YIr3B2 (space group #191)
functional: r2SCAN
highest Γ-point phonon frequency without LO–TO splitting: 639 cm⁻¹
minimum optical vibrational frequency: 57 cm⁻¹
frequency of Y vibrating in phase with its periodic images: 120 cm⁻¹

YZrNi2H6 (space group #38)
functional: r2SCAN
highest Γ-point phonon frequency without LO–TO splitting: 1400 cm⁻¹
minimum optical vibrational frequency: 124 cm⁻¹
frequency of H vibrating in phase with its periodic images: 1090 cm⁻¹